Computed values

crystal  symmetry  case  method  remark  result
4H-SiC  P63mc  As on Si's site next to interstitial N, 4H polytype, charge 0, on the Si site with 4 C at 1.89 to 1.90 Å  r2SCAN  such values missed their lab check  C 1s binding energy shift from the defect-free crystal in the initial-state approximation, for one atom 3.8 Å from the defect centre (lower value of 2 site types at this distance) -0.22 eV; initial-state chemical shift of the carbon 1s binding energy, referenced to the perfect lattice, for the atom with the higher value of 2 distinct kinds lying 3.8 Å from the centre of the defect -0.02 eV; initial-state ΔBE(Si 2p) vs. defect-free crystal (single atom at r = 4.1 Å from defect center) -0.03 eV
C  Fd-3m  N on C's site next to O on C's site, charge -1  r2SCAN  such values missed their lab check  initial-state ΔBE(C 1s) vs. defect-free crystal (single atom at r = 1.8 Å from defect center) 0.16 eV; mean C 1s BE shift vs. defect-free bulk in the initial-state approximation (2 atoms 2.0 Å from the defect centre, lower-valued of 2 groups at this distance) -0.04 eV; carbon 1s initial-state chemical shift in binding energy, referenced to the perfect lattice and averaged over the 2 atoms in the higher-valued of 2 distinct sets lying 2.0 Å from the centre of the defect 0.45 eV; initial-state ΔBE(C 1s) vs. defect-free crystal (single atom at r = 2.4 Å from defect center) -4.56 eV; mean C 1s BE shift vs. defect-free bulk in the initial-state approximation (2 atoms 2.6 Å from the defect centre, lower-valued of 2 groups at this distance) -0.69 eV; initial-state chemical shift of the carbon 1s binding energy, referenced to the perfect lattice, for the atom with the higher value of 2 distinct kinds lying 2.6 Å from the centre of the defect -0.48 eV